Computed values

- Si on Hf's site near the interface of monoclinic HfO2(001) on amorphous SiO2, 0.4 Å into the monoclinic HfO2 from interface 2, at a site bonded to 7 O: r²SCAN (remark: one site in one model; a metastable level in HSE06; includes a wider rearrangement of the stack; the same calculation in HSE06 missed its lab check) trap energy above the monoclinic HfO2 valence band, +1/0 transition 0.35 eV